Simulation summary

At the r²SCAN on HSE06 geometries level, the Hᵢ–Cᵢ complex in diamond cubic silicon (charge 0, spin 1/2, about C1 symmetry, nucleus: Si with 1 C at 1.84 Å and 2 Si at 2.28 Å, with the most spin) (remark: the isotropic part lacks core polarization) shows a Si-29 contact hyperfine constant of -194 MHz and an axial component b of the ²⁹Si hyperfine tensor (A∥ = a + 2b) of -47.1 MHz.